{"formula": "GaBN₂", "sg": "#160", "xc": "LDA", "remark": "doubtful: it includes the strain energy of another functional's geometry", "formation enthalpy [eV atom⁻¹]": -0.78}
{"formula": "TaS", "sg": "I41md", "xc": "GGA-PBEsol", "K0 [GPa]": 218}
{"formula": "Ba2CuO3", "sg": "Immm", "case": "-0.8% biaxial strain in the (001) plane", "xc": "GGA-PBEsol", "density of states within about 0.2 eV of the Fermi energy [states/eV per atom]": 0.118, "total energy per atom referenced to zero strain [meV atom⁻¹]": 1.248, "half-trace of the in-plane stress tensor (compression negative) [GPa]": -1.319}
{"formula": "Mn₄CoAl₅", "sg": "#123", "case": "-0.5% (001) biaxial strain", "xc": "PBEsol+DMFT", "maximum dynamically screened moment of a d shell in the paramagnetic state [Bohr magnetons]": 2.548, "largest instantaneous d-shell moment m_inst [Bohr magnetons]": 2.958}
{"formula": "TaMoCo3Al3", "sg": "Pmm2", "xc": "HSE06", "density of states within about 0.2 eV of the Fermi energy [states/eV per atom]": 0.280, "spin polarization near the Fermi level [%]": 32.45, "maximum site-projected spin moment [Bohr magnetons]": 2.084}
{"formula": "ordered Sb₂S₀.₅Se₁.₅Te", "sg": "#160", "case": "-2% (0001) biaxial strain", "xc": "r2SCAN+D3(BJ)", "remark": "doubtful", "me* [m_e]": 0.16}
{"formula": "Sr₂RhCdN", "sg": "#123", "case": "cell parameters taken from Sr₂RhZnN", "xc": "HSE06", "computed VBM–CBM gap [eV]": 0.00}
{"formula": "C₁₈H₁₄O₂Se₂", "sg": "#2", "xc": "LDA", "computed VBM–CBM gap [eV]": 0.63}
{"formula": "Sc₃Cu₂Zn", "sg": "#123", "xc": "WC", "formation enthalpy [eV atom⁻¹]": -0.31}
{"formula": "Sc2AuTl", "sg": "P4/mmm", "xc": "r2SCAN+SOC", "computed VBM–CBM gap [eV]": 0.00}
{"formula": "AlAu₃O₆", "sg": "#12", "case": "under uniaxial strain of -0.5% in the [010] direction", "xc": "HSE06", "computed VBM–CBM gap [eV]": 2.40}
{"formula": "Y2OsPt3Si4", "sg": "P-4m2", "case": "-2.4% biaxial strain in the (001) plane", "xc": "HISS+SOC", "computed VBM–CBM gap [eV]": 0.00}
{"formula": "SbGaO₂Se", "sg": "#99", "case": "+0.75% (001) biaxial strain", "xc": "r2SCAN0", "E_onset (α = 10 μm⁻¹) [eV]": 3.848, "power reflection coefficient at 589 nm [%]": 20.82, "real refractive index (589 nm)": 2.678, "k at 589 nm": 0.000, "real refractive index (193 nm)": 2.546, "k at 193 nm": 1.807}
{"formula": "GeSi₆C", "sg": "#38", "xc": "r²SCAN", "maximum distance from Ge to its first-shell neighbors [Å]": 2.368}
{"formula": "RuAgCu₂", "sg": "#10", "case": "cell parameters taken from NiAgCu₂", "xc": "GGA-PBEsol", "mean nearest-neighbour distance [Å]": 2.591, "mean distance d_avg of the 12 nearest atoms from the Ru site [Å]": 2.605}
{"formula": "NbMoPt6", "sg": "P4/mmm", "case": "-1% biaxial strain in the (001) plane", "xc": "r²SCAN", "density of states within about 0.2 eV of the Fermi energy [states/eV per atom]": 0.693, "spin polarization near the Fermi level [%]": 71.95, "maximum site-projected spin moment [Bohr magnetons]": 1.880}
{"formula": "C₄H₁₂Br₄CuN₂", "sg": "#15", "xc": "HSE06+D3", "magnetization M [μ_B/atom]": 0.04}
{"formula": "PbCd₆S₃Se₄", "sg": "#160", "xc": "GGA-PBEsol", "formation enthalpy [eV atom⁻¹]": -0.50}
{"formula": "IrGe", "sg": "Pnma", "xc": "r²SCAN", "K0 [GPa]": 184}
{"formula": "Os₃Pd₄", "sg": "#12", "case": "cell parameters taken from Fe₃Pd₄", "xc": "PET-OMat-S (machine-learned potential)", "polycrystalline shear modulus in the Voigt-Reuss-Hill approximation [GPa]": 141.2, "Young's modulus E in the Hill approximation [GPa]": 367.4, "ν (Hill average)": 0.301, "vL (polycrystal) [km s⁻¹]": 5.433, "transverse sound velocity vt of the polycrystalline aggregate [km s⁻¹]": 2.901, "Debye temperature ΘD from the average sound velocity [K]": 399.5}
{"formula": "dry ice (carbon dioxide)", "case": "P = 2 GPa", "xc": "v2-sregTM", "computed smallest valence-to-conduction band gap at the same k-point [eV]": 7.005}
{"formula": "YLuBi₂", "sg": "#123", "xc": "PET-OMat-S (machine-learned potential)", "polycrystalline shear modulus in the Voigt-Reuss-Hill approximation [GPa]": 26.30, "Young's modulus E in the Hill approximation [GPa]": 67.69, "elastic stiffness c11 [GPa]": 85.61, "elastic stiffness c12 [GPa]": 53.30, "elastic stiffness c13 [GPa]": 19.26, "elastic stiffness c33 [GPa]": 121.1}
{"formula": "HfMnIr2", "sg": "Fm-3m", "xc": "HSE03", "computed VBM–CBM gap [eV]": 0.00}
{"formula": "SrPbZn2O2S2", "sg": "P3m1", "xc": "vdW-DF-cx", "hole conductivity effective mass (directional harmonic mean) [m_e]": 1.357}